Computed values

## Zn₂MgSe₂Te (Imm2, #44), (100) surface, 8.3 Å film
LDA results
ionisation energy: 5.96 eV

## CdSe (cadmium selenide), (10-10) film, about 11 Å thick
HSE06@PBE results
ionisation energy: 6.22 eV

## Cd₃S₂Te (P3m1, #156), (112̄0) surface, 4.3 Å film
GGA-PBEsol results
ionisation energy: 5.75 eV

## HMnCl₃, sheet
GGA-PBEsol results
ionisation energy: 5.89 eV

## BeZn2Te3, (100) film, about 8 Å thick ({110} on the underlying cubic axes)
r²SCAN results
ionisation energy: 5.46 eV

## MgAl₂Se₄ (magnesium aluminum selenide), In(Al) center in a sheet, 1 in 8
LDA results
ionisation energy: 5.20 eV

## CdGa₂SnO₆ (cadmium gallium tin oxide) (C2/c, #15), (001) surface, 8.3 Å film
r²SCAN results
ionisation energy: 6.40 eV

## KCaBr₃ (potassium calcium bromide) (R3̄, #148), (0001) surface, 14.3 Å film
HSE12 results
ionisation energy: 8.56 eV

## BaSO₄ (Pnma, #62), (100) surface, 8.8 Å film
r²SCAN+D3(BJ)-ATM results
ionisation energy: 6.30 eV

## CdPb₂SeTe₂ (Imm2, #44), (010) surface, 12.4 Å film
r²SCAN+SOC results
ionisation energy: 4.43 eV

## Zr₂Hf₃S₅Se₅ (Cm, #8), sheet, 2 layers
TASK results
ionisation energy: 6.23 eV

## CaRuAsF (P4/nmm), (100) surface, 4.0 Å film
vdW-DF results
ionisation energy: 3.94 eV